Calculated properties

GGA-PBEsol gives EuBi3O4Cl4 in #25 a f-electron excitation energy to the unoccupied bands in the Hubbard-I approximation of 8.8 eV.

GGA-PBEsol gives Li5Nd3C2 in #123 a f-electron excitation energy to the unoccupied bands in the Hubbard-I approximation of 4.8 eV.

GGA-PBEsol gives Eu2CoRhN2 in #47 a f-electron excitation energy to the unoccupied bands in the Hubbard-I approximation of 6.8 eV.

GGA-PBEsol gives Sr2EuBiO6 in R-3 a f-electron excitation energy to the unoccupied bands in the Hubbard-I approximation of 6.3 eV.

GGA-PBEsol gives NaEu(CO3)2 in #148 a f-electron excitation energy to the unoccupied bands in the Hubbard-I approximation of 8.8 eV.

GGA-PBEsol predicts that SmBiS in #129 has a f-electron excitation energy to the unoccupied bands in the Hubbard-I approximation of 6.1 eV.

GGA-PBEsol gives La3SmAl2 in #11 a f-electron excitation energy to the unoccupied bands in the Hubbard-I approximation of 5.4 eV.

GGA-PBEsol gives Li2EuAlO4 in #121 a f-electron excitation energy to the unoccupied bands in the Hubbard-I approximation of 8.5 eV.

GGA-PBEsol gives full-Heusler YbNi2Sn a f-electron excitation energy to the unoccupied bands in the Hubbard-I approximation of 5.2 eV.

GGA-PBEsol predicts that cubic Laves phase EuIr2 has a f-electron excitation energy to the unoccupied bands in the Hubbard-I approximation of 6.1 eV.

GGA-PBEsol gives USbS in P4/nmm a f-electron excitation energy to the unoccupied bands in the Hubbard-I approximation of 1.2 eV.

GGA-PBEsol predicts that EuFe2P2 in I4/mmm has a f-electron excitation energy to the unoccupied bands in the Hubbard-I approximation of 0.3 eV.

GGA-PBEsol predicts that Sm4N in #221 has a f-electron excitation energy to the unoccupied bands in the Hubbard-I approximation of 5.0 eV.

GGA-PBEsol predicts that U2CN in #166 has a f-electron excitation energy to the unoccupied bands in the Hubbard-I approximation of 3.0 eV.

GGA-PBEsol gives U3P3S in #5 a f-electron excitation energy to the unoccupied bands in the Hubbard-I approximation of 3.6 eV.

GGA-PBEsol predicts that SmAgSb2 in #129 has a f-electron excitation energy to the unoccupied bands in the Hubbard-I approximation of 6.1 eV.